First-principles data

With PBE0, we obtain for GeS2Sc2Te2 [Imm2] (uniaxial [010] strain of +0.75%) a calculated band gap E_g of 0.8 eV. Calculations on Cu3Ir2Pt2 [C2/m] with DFT-PBEsol yield a ΔE_f of 0.0 eV/atom. Calculations on CdPbSTe [R3m] with N12-SX yield a calculated band gap E_g of 1.1 eV. With rVV10, we obtain for Ca4CuPdZn2 [P-6m2] a C33 of 31.19 GPa, a C44 of 11.83 GPa and a ν_VRH of 0.327. With DFT-HSE06, we obtain for MnFe8Pt3 [P2/m] (remark: not the ground state; doubtful) an average volume per atom of 14 Å3/atom. With DFT-PBEsol, we obtain for Sc2NbSb [P4/mmm] a calculated band gap E_g of 0.0 eV. With DFT-PBEsol, we obtain for CrIr3 [P63/mmc] (uniaxial [0001] strain of +1.5%) an average volume per atom of 13 Å3/atom. Calculations on Al2MoNbTi [P-1] (uniaxial [001] strain of +1%) with DFT-PBEsol yield an average volume per atom of 16 Å3/atom.